| compound | space group | case | functional | remark | net spin moment of the cell [μB] | largest spin moment on one atom [μB] |
|---|---|---|---|---|---|---|
| GeHfO4 | P63mc | Bi substituting for Ge, 1 in 6 | DFT-PBE | - | 1.001 | 0.202 |
| trigonal WMoS₃Se | P3m1, #156 | substitutional P impurity at the S site (P_{S}) (site 3 of 3), dopant: P, 16.7% | PBE+D3(BJ) | doubtful | 0.157 | 0.045 |
| 4H-gallium selenide | - | substitutional Fe impurity at the Ga site (Fe_{Ga}) (site 1 of 4), dopant: Fe, 4.17% | LDA+U | doubtful: the moment doesn't fit the electron count, so bands are partly filled on this k-mesh | 4.872 | 3.639 |
| rutile titanium dioxide | - | neutral Ti-site vacancy (V_{Ti}), supercell of 24 atoms | DFT-PBEsol | doubtful: the moment doesn't fit the electron count, so bands are partly filled on this k-mesh | 3.769 | 0.641 |